According to r2SCAN, monoclinic Mg3Cr3V2S8 in No. 5 has a volumetric mass density of 3.62 g/cm³, an energy relative to competing phases of 83 meV atom⁻¹ and a cohesive energy Ec of 4.25 eV per atom.
At the r²SCAN+rVV10 level, Fr2TeAt6 in Fm-3m shows a total magnetic moment per atom of 0.0 μB per atom.
At the r²SCAN+rVV10 level, tetragonal ThUTe in No. 99 shows an enthalpy of formation of -0.5 eV per atom.
At the r2SCAN level, cubic Ca2PtTl in No. 225 shows an enthalpy of formation of -0.6 eV per atom.